First-principles data

| formula | space group | case | functional | result |
|---|---|---|---|---|
| tetragonal BeLi2GeS4 | I-42m | - | r²SCAN | magnetic moment 0.00 μ_B/atom |
| half-Heusler NiTiSb | - | - | r2SCAN+rVV10 | formation energy -0.56 eV per atom |
| tetragonal VTiMgO4 | P4_122 | - | r2SCAN+U | maximum local magnetic moment 2.04 Bohr magnetons; saturation magnetic polarisation J_s 0.00 T; energy by which FM order is favored over the best competing order -101 meV per magnetic atom |
| tetragonal Hg4AuPd3Sc4 | P4mm | - | r²SCAN | magnetic moment 0.00 μ_B/atom |
| Be2PdS3 | P-4m2 | - | HSE | calculated band-gap energy 2.28 eV |
| orthorhombic TiAl2O5 | Pnma | - | r²SCAN | calculated band-gap energy 3.26 eV |
| tetragonal CdCsBr2Cl | P4/mmm | temperature: 600, bands: hse06, doping: 21 | r2SCAN's bands fitted to HSE06's (with spin-orbit coupling) | bandgap of the input band structure (HSE06 with spin-orbit coupling, negative if the bands overlap) 2.10 eV |
| cubic Ba2Ge | Fm-3m | - | G0W0 with spin-orbit coupling | calculated band-gap energy 0.30 eV |
| Pd12P2H5 | Pmm2 | spin-orbit: if heavy | r2SCAN with the coupling to phonons | linear specific heat coefficient γ_el (r2SCAN, incl. any SOC correction) 24.02 mJ/(mol K²) |
| LiTiIrSn | F-43m | - | r2SCAN+rVV10 | calculated E_g (direct) 1.72 eV |
| hexagonal Mn2SbTe | P-6m2 | double counting: fixed, bands: r2scan, kelvin: 600, wavelength: 5000 | r2SCAN+DMFT at 600 K with no U on the anions and a fixed double counting | energy gap of the paramagnetic phase in the DMFT optical-response calculation 0.0 eV; reflectivity at 5000 nm (DMFT) 79 %; optical absorption coefficient α at λ = 5000 nm (DMFT) 21.0 per μm; ∫σ_DMFT(ω)dω/∫σ_band(ω)dω for ħω below 0.5 eV 73 %; DMFT solar absorptance of a flat surface 44 %; daylight transmittance of a 10 nm film of the metal from dynamical mean-field theory 31 % |
| orthorhombic CoScB4 | Pbam | - | r²SCAN | cell volume per atom 8.6 A^3/atom |